Calculated properties

Q: What does r²SCAN give for Ti at the Σ5(001) twist GB in fcc Cu (on Cu sites, solute coverage 1.56 atoms/nm²)?
A: The minimum Ti-Cu distance is 2.65 Å, the Bader charge on the titanium solute is 1.41 e and the expansion normal to the boundary relative to the clean boundary is 0.07 Å.